DFT results

Crystal & Symmetry & Case & Method & Remark & Calculated widest gap near the Fermi level [eV] & Calculated gap between filled and empty levels [eV] \\
\hline
Ga3As2Sb & P21 & - & HSEsol+SOC & - & 0.759 & 0.759 \\
RaSr3S4 & Cmmm & neutral Sr interstitial (Sr_i), 32-site supercell & r2SCAN+D4 & - & 2.763 & 0.000 \\
cubic double perovskite Sr2AlNbO6 & - & Pb dopant on an Al site (Pb_Al), on 1 of 4 sublattice sites & r2SCAN+rVV10 & - & 2.082 & 0.000 \\
BeZnS2 & Pna2_1 & neutral vacant Be site (Va_Be), 32-site supercell & TASK & doubtful: the moment doesn't fit the electron count, so bands are partly filled on this k-mesh & 4.573 & 0.000 \\